O vacancy near the interface of SiO<sub>2</sub> on polar Al<sub>0.25</sub>Ga<sub>0.75</sub>N surfaces, 1.0 Å into the amorphous SiO2 from interface 1, the metal face, (0001), of Al0.25Ga0.75N against SiO2, total charge 0, reaction: the O vacancy + H2 → 2 H on its cations by RPBE + transition-state theory with a kT/h prefactor (remark: one path at one site in one model; not checked against measurements) => base-10 logarithm of the reverse rate constant (s⁻¹) including zero-point energy at 125 °C -1.9, base-10 logarithm of the reverse rate constant (s⁻¹) including zero-point energy at 400 °C 4.4